First-principles data

ωB97M-V/SMD//B3LYP-D4 run on the intermediate in the aqueous cleavage of the Ge-Ge bond of GeH2(OH)-GeH3 (a cluster model of germanium) by water (helped by H3PO4), 3 further explicit waters, etchant at 1 mol/L, direct path with no adduct; at this point: with the bond broken and a new group on the center finished: q_IAO(central Ge) = 1.18 e, charge of the departing Ge atom in the intrinsic atomic orbital basis = -0.28 e
ωB97M-V/SMD//B3LYP-D4 run on the second transition state in the aqueous cleavage of the Ge-Ge bond of GeH-Ge at a corner of a ten-atom cage cut from germanium and capped with H, as on a (111) face (a cluster model of germanium) by OH⁻, 3 further explicit waters, etchant at 1 mol/L, direct path with no adduct; at this point: H transfer finished: q_IAO(central Ge) = 0.58 e, charge of the departing Ge atom in the intrinsic atomic orbital basis = -0.07 e
ωB97M-V/SMD//B3LYP-D4 run on third transition state in the aqueous cleavage of the Ge-Ge bond of GeH2(GeH3)-GeH3 (a cluster model of germanium) by F⁻, 6 further explicit waters, etchant at 1 mol/L, direct path with no adduct; at this point: H transfer finished: q_IAO(central Ge) = 0.69 e, charge of the departing Ge atom in the intrinsic atomic orbital basis = -0.10 e
ωB97M-V/SMD//B3LYP-D4 run on 2nd TS of Ge-Si scission in SiGe wet etching (etchant HF, water solvent, cluster model GeH2(SiH3)-SiH3), 1 further explicit water, etchant at 1 mol/L, direct path with no adduct; at this point: H transfer finished: q_IAO(central Ge) = 0.70 e, charge of the departing Si atom in the intrinsic atomic orbital basis = -0.34 e
ωB97M-V/SMD//B3LYP-D4 run on the third transition state in the aqueous cleavage of the Ge-Ge bond of Ge(OGeH3)3-GeH3 (a cluster model of germanium under its native oxide) by F⁻, 3 further explicit waters, etchant at 1 mol/L, associative path; at this point: Ge-O forms (remark: the vibrations don't confirm a saddle) finished: q_IAO(central Ge) = 1.79 e, charge of the departing Ge atom in the intrinsic atomic orbital basis = -0.41 e, Ge-O Wiberg bond order (forming bond) = 0.03
ωB97M-V/SMD//B3LYP-D4 run on the intermediate in the aqueous cleavage of the Ge-Si bond of GeH2(SiH3)-SiH3 (a cluster model of SiGe) by OH⁻, 2 further explicit waters, etchant at 1 mol/L, direct path with no adduct; at this point: with the bond broken and a new group on the center finished: q_IAO(central Ge) = 0.64 e, charge of the departing Si atom in the intrinsic atomic orbital basis = -0.29 e, Wiberg bond order of the new Ge–O bond = 0.73
ωB97M-V/SMD//B3LYP-D4 run on second transition state of Ge-Si bond rupture in Ge(SiH3)3-SiH3, modelling SiGe, by OH⁻(aq) with N(CH3)4⁺(aq), 3 further explicit waters, etchant at 1 mol/L, its parts already together, direct path with no adduct; at this point: H transfer finished: q_IAO(central Ge) = 0.31 e, charge of the departing Si atom in the intrinsic atomic orbital basis = 0.03 e